* Sr2TiIrO6 in Fm-3m: r²SCAN magnetisation μ$_{0M}$ 0.096 T, degree of spin polarisation at the Fermi energy -84 %